Calculated properties

We ran r2SCAN+rVV10 with HSE06 band edges on the point defect W_In in zinc-blende indium(III) phosphide (remark: such peaks were too low in GaN) and found that its luminescence peak if a centre of charge 0 captures a hole radiatively is 1.05 eV.
We ran HSE06 ΔSCF on r2SCAN+rVV10 geometries on a surface O atom (bonded to 2 Zn, and to In of the adsorbate; 0.2 Å above the adsorbate-free surface's top heavy atom) beside the adsorbed product of the step O-InMe2* + H2O → O-InMe(OH)* + CH4 (earlier: InMe3 binds at O-H and loses Me as CH4) on hydroxylated wurtzite ZnO(0001) (5.6 bridging OH/nm²) (θ = 0.92 nm⁻²) (remark: its lab check passed, but had no case like this; the slab has an unscreened polarization field; the slab's own field lowers the top's lines by roughly 0.2 eV against the substrate's; the product may have lower forms) and found that its oxygen 1s ionisation energy referred to the adsorbate-free surface's vacuum level after calibration against a single measured line is 532.30 eV and its XPS chemical shift of O 1s from the substrate component is -0.81 eV.
When amorphous 1:3:6 indium-gallium-zinc oxide (melt-quench model no. 4, without defects) is calculated with LAK ΔSCF on r2SCAN geometries (remark: such values missed their lab check; a learned potential made the glass), the shift in the average binding-energy separation (O 1s minus In 3d) with respect to crystalline In2O3 is 0.35 eV, the change in mean [BE(O 1s) − BE(Ga 2p)] vs. crystalline β-Ga2O3 is -0.18 eV and the shift in the average binding-energy separation (O 1s minus Zn 2p) with respect to crystalline ZnO is -0.25 eV.
We ran PBEsol ΔSCF on r2SCAN+rVV10 geometries on a surface Ti atom (bonded to 8 Si, and to Cl of the adsorbate; 0.1 Å above the adsorbate-free surface's top heavy atom; one of 2 alike) beside intact adsorbed TaCl5 on TiSi2(001) (Strukturbericht C54, clean surface) (θ = 0.64 nm⁻²) (remark: its lab check passed, but had no case like this; the thin slab distorts; the surface is metastable, as it has a lower form; its calibration, in a metal, may not carry over; at best metastable, as a reacted form is lower) and found that its Ti 2p3/2 XPS peak position on a Fermi-referenced binding-energy scale calibrated with one measured line is 454.01 eV.
We ran LAK on r2SCAN geometries on an In atom (neighbours O at 1.99, 2.04, 2.06 and 2.14 Å; nearest metal Zn at 3.09 Å; 2.47 Å from the defect) at an O vacancy (charge +2; the missing O was bonded to 2 In and 1 Ga; nearest metals In at 2.3 Å, In at 2.5 Å, Ga at 3.0 Å, In at 3.2 Å and Ga at 3.4 Å) in amorphous InGaZnO4 (remark: such values missed their lab check, which had only other elements; a learned potential made the glass) and found that its ¹¹⁵In nuclear quadrupole coupling constant (C_Q) is 322 MHz and its EFG asymmetry parameter η is 0.67.
When the gas-phase dissociative ionization e⁻ + MgEt(NH2) → MgEt + NH2⁺ + 2 e⁻ is calculated with CCSD(T)//ωB97X-D3(BJ) (remark: not checked against measurements), the reaction threshold energy from thermochemistry at 0 K is 14.75 eV.
When As on Al's site in wurtzite AlN [P63mc] (charge -1, spin 1/2, about Cs symmetry, nucleus: Al with 4 N at 1.83 to 1.91 Å, 3.42 Å from the atom with the most spin, mean of 2 alike) is calculated with PBEsol on HSE06 geometries (remark: this charge is never the stable one), the ²⁷Al nuclear quadrupole coupling constant (NQCC) is -5.85 MHz and the net unpaired spin inside the atomic Voronoi polyhedron is 0.003 electrons.
We ran a collision-limit estimate on PBE0-D3(BJ) with Lindemann falloff on the gas-phase reaction CH3CHO → CH3CO + H (remark: not checked against measurements) and found that its log10 of the upper-bound first-order rate constant (s⁻¹) at 300 °C under 100 Pa of N2 is -16.7.